Compound; Symmetry; expt.; Method; Bulk modulus K [GPa]
Hg3P2 (mercuric phosphide); R-3m, no. 166; -; r²SCAN+rVV10; 22
Fe6Ta4O19; P-31m; -; DFT (r2SCAN); 109
Cu5Ag4O10; C2/m, no. 12; -; DFT (r2SCAN); 131
Zr4Sc2O8Se2S; P-3m1, no. 164; -; r²SCAN+rVV10; 89
LiInSnP2S; Pca21; -; DFT (r2SCAN); 45
orthorhombic indium orthovanadate; -; bulk modulus 69 GPa (CrVO4-type); DFT (r2SCAN); 87
IrSc2O6; P321, no. 150; -; DFT (r2SCAN); 172
CsAsO3; Pbcm, no. 57; -; DFT (r2SCAN); 22
Rh3FeCu2O7; P-1, no. 2; -; r²SCAN+U; 119
TiWC2; R-3m; -; DFT (r2SCAN); 324
TaNbOs8; C2; -; DFT (r2SCAN); 361
Rh2Fe2ThYGeSi3; P4mm, no. 99; -; DFT (r2SCAN); 144
SrCO3 (strontium carbonate); P6_3/m, no. 176; SrCO3 (strontianite, Pnma): bulk modulus 58 GPa (diamond-anvil direct volume measurement); DFT (r2SCAN); 48
ReMo2C3; P-62m, no. 189; -; DFT (r2SCAN); 391
RuCrF8; P-1, no. 2; -; r²SCAN+U+rVV10; 27
CaSeO3 (calcium selenite); R3c, no. 161; -; DFT (r2SCAN); 72
Mn2InUO6; R3; -; r²SCAN+U; 155
FeMnCu2Y4O10; Pm, no. 6; -; r²SCAN+U; 142
TiCrN2; R-3m, no. 166; -; DFT (r2SCAN); 280
Mo2MnRu3Al2; Pn-3m; -; DFT (r2SCAN); 225
NiMg3O4; Pm-3m, no. 221; -; DFT (r2SCAN); 179
Y2Br3 (yttrium sesquibromide); C2/m, no. 12; -; r²SCAN+rVV10; 28
CoBr2 (cobalt dibromide); I-42d, no. 122; CoBr2 (P-3m1): bulk modulus 24.9 GPa; r²SCAN+rVV10; 16
2H-niobium(IV) selenide; -; bulk modulus 41 GPa; DFT (r2SCAN); 33
V4MnFe2; Cmmm; -; DFT (r2SCAN); 90
MnOCl (manganese(III) oxychloride); P2_1/m, no. 11; -; r²SCAN+rVV10; 41
Fe4MnBaO8; P-31m, no. 162; -; r²SCAN+U; 115
K2CuMn2S4H; Pmc2_1, no. 26; -; DFT (r2SCAN); 24
MnSi2B2O8; P-1, no. 2; -; r²SCAN+U; 140
Cu4PtO5; P42/m; -; r²SCAN+U+rVV10; 177
FeMnB2; Pmn2_1, no. 31; -; DFT-PBEsol; 300
ZnSnN2; Pmc21; -; DFT (r2SCAN); 153